Computed values

According to r²SCAN, Cl substituting for Si at the (114)[1-10] symmetric tilt grain boundary in C11b WSi2 (most stable site, one solute atom per 0.82 nm²) has a d_min(Cl-W) at the Cl solute of 2.29 Å, a d_min(Cl-Si) at the Cl solute of 2.68 Å, a net Bader charge of the Cl solute of -0.72 e and a Voronoi cell volume of the Cl solute of 16.2 Å^3.